1. KCaPrBr6 [P-31c]: HSE06 (remark: 4f levels left out) computed Eg (direct) 5.46 eV
2. CaCu2S2 [No. 62]: HSE06 computed Eg (direct) 1.96 eV, computed Eg (with SOC) 1.95 eV